Formula, Case, Functional, Remark, Result
"O3 adsorption complex on O-terminated TiN(111), with the O overlayer continuing the N sublattice at 1 ML and one third of its atoms bonded to H", "coverage 1.08 per nm², intact", r2SCAN+rVV10, "an idealized termination; at best metastable, as a reacted form is lower in r2SCAN+rVV10; a bond of the surface opens", "net Bader charge of the adsorbate -1.13 e; adsorbate-induced work-function shift, Δφ 1.02 eV"
SiF2 on clean Ir(111), "coverage 0.98 per nm², intact", r2SCAN+rVV10, -, "net Bader charge of the adsorbate 0.91 e; adsorbate-induced work-function shift, Δφ 0.33 eV"
HCOOH(ads) on F-precovered Mo(110) with an F areal density of 10.7 × 10^14 cm⁻², 1.12 nm² cell, rev-vdW-DF2, "the layer rearranges into a higher form than its reference, and a lower one may exist; the layer has a lower arrangement that the search missed", net Bader charge of the adsorbate -0.85 e; ΔWF on adsorption -0.18 eV; ω_max of the adsorbate (harmonic) 3483 cm^-1
CNC(CH2)NC(ads) on O-precovered Rh(111) with an O areal density of 9.9 × 10^14 cm⁻², 1.01 nm² cell, rev-vdW-DF2, "the layer rearranges into a higher form than its reference, and a lower one may exist; the search may have missed a lower arrangement of the layer", net Bader charge of the adsorbate -0.19 e; ΔWF on adsorption -0.96 eV; ω_max of the adsorbate (harmonic) 3207 cm^-1